Simulation summary

| formula | space group | system | theory | result |
|---|---|---|---|---|
| Co4Ga13P4 | F-43m | - | DFT (PBE) | cell volume per atom 16.1 A^3/atom |
| Ni$_{2}$TiO$_{4}$ | Fd$\bar{3}$m | at 10 GPa | DFT (PBEsol) | calculated bandgap 0.59 eV |
| LiAuCl$_{2}$ | P3m1 | - | DFT (PBEsol) | CBM effective mass 0.34 m_e |
| ordered Ta$_{0.5}$Nb$_{0.5}$Co$_{2}$ | P$\bar{6}$m2 | - | DFT (PBE) | cell volume per atom 12.7 A^3/atom |